CHGNet 0.3.0 (machine-learned potential) run on defect chalcopyrite ZnGa2S4 finished: ΔE relative to P-42m = 0.93 meV/atom